## CS2 [Cmce], at 1.5 GPa
HSE06+D3(BJ) results
computed minimum direct band gap: 3.468 eV

## Ba3O2P2Se6 [P-3m1]
HSE06 hybrid DFT results
computed minimum direct band gap: 1.993 eV

## CaPbTe2 [P4/mmm]
HSE06 hybrid DFT results
elastic modulus C33: 98.39 GPa
elastic modulus C44: 15.09 GPa
Poisson's ratio (Voigt–Reuss–Hill average): 0.250
polycrystalline P-wave velocity: 3.454 km/s
isotropic aggregate VS: 1.995 km/s
Debye temperature derived from elastic moduli: 204.2 K

## Hf4Ir4Mo3WZr4 [P-43m], +3% biaxial strain in the (001) plane
GGA-PBEsol results
volume per atom: 18.0 Å³/atom

## AsSbSc2 [P6_3/mmc]
r2SCAN meta-GGA results
bulk elastic modulus: 80 GPa

## Cl4K2Pb [C2/m], +1.6% biaxial strain in the (001) plane, other dimensions held
HSE06 hybrid DFT results
avg. NN distance rNN: 3.002 angstrom
shortest Cl–neighbor distance in the first coordination shell: 2.844 angstrom
maximum distance from Cl to its first-shell neighbors: 3.330 angstrom

## F4NiSr [Cmcm]
WC results
remark: doubtful: it includes the strain energy of another functional's geometry
enthalpy of formation: -2.83 eV per atom

## BiLa4SbSe2 [P2/m]
DFT-LDA results
remark: doubtful: it includes the strain energy of another functional's geometry
enthalpy of formation: -1.61 eV per atom

## Ba2O4Si [P2_1/m], -3.6% biaxial strain in the (100) plane
HSE06 hybrid DFT results
computed band gap: 6.22 eV

## C18H10S4 [P-1], at 6 GPa
r²SCAN+D3(BJ) results
me*: 0.59 m_e

## AlIn3N2Sb2 [Pmm2]
PET-OMAD-S (machine-learned potential) results
enthalpy of formation: 0.05 eV per atom

## BaFeCoP2 [I-4m2]
GGA-PBEsol results
density of states within about 0.4 eV of the Fermi energy: 0.541 states/eV per atom

## AgZnTe2 [I-42d], -1.5% uniaxial strain along [110]
HSE06 hybrid DFT results
density of states within about 0.2 eV of the Fermi energy: 0.584 states/eV per atom

## CInSc2Sn [P4/mmm]
vdW-DF results
computed band gap: 0.00 eV

## CoMn3 [P4/nmm]
PET-OMat-S (machine-learned potential) results
VRH shear modulus G: 101.1 GPa
VRH-averaged elastic modulus E: 239.9 GPa
elastic modulus C11: 312.5 GPa
elastic modulus C12: -20.19 GPa
elastic modulus C13: 91.60 GPa
elastic modulus C33: 195.9 GPa

## N2O2Pt [R-3m], -2.4% uniaxial strain along [1-100]
rev-vdW-DF2 results
strong-absorption onset (α = 10 μm⁻¹): 2.231 eV
spectral reflectance at 589 nm: 26.57 %
refractive index at a wavelength of 589 nm: 3.116
extinction coefficient at 589 nm: 0.181
refractive index at a wavelength of 193 nm: 1.553
extinction coefficient at 193 nm: 1.051